| Crystal | Symmetry | System | Functional | Remark | Result |
|---|---|---|---|---|---|
| orthorhombic germanium monosulfide | Pnma, no. 62 | freestanding sheet, 1 ML | rev-vdW-DF2 | - | average nearest-neighbor distance 2.415 Å; thickness excluding van der Waals radii 2.577 Å; unit cell dimension a 3.676 Å |
| La2YLuO6 | P3m1, no. 156 | - | HSE06@PBE | doubtful | calculated min. direct gap 5.707 eV |
| omeiite (OsAs2) | - | Co_Os center, +0.5% (010) epitaxial strain, dopant fraction 1/8 | PBE | - | net μ_spin per cell 1 Bohr magnetons; largest local spin magnetic moment μ_spin 0.727 Bohr magnetons |
| TiSnS2Se2 | Cm, no. 8 | freestanding sheet, 1 ML | r2SCAN+rVV10 | doubtful | workfunction 5.98 eV |